DFT results

We ran r²SCAN on SrCa2Al6 [P6/mmm] and found that its mean net atomic charge of Sr from Bader analysis is 1.25 e, its mean net atomic charge of Ca from Bader analysis is 1.33 e and its mean net atomic charge of Al from Bader analysis is -0.65 e.
We ran r2SCAN+rVV10 on monoclinic Tl2TcCl4F2 [C2/m, monoclinic] and found that its mean net atomic charge of Tl from Bader analysis is 0.82 e, its mean net atomic charge of Tc from Bader analysis is 1.96 e, its mean net atomic charge of Cl from Bader analysis is -0.56 e and its mean net atomic charge of F from Bader analysis is -0.69 e.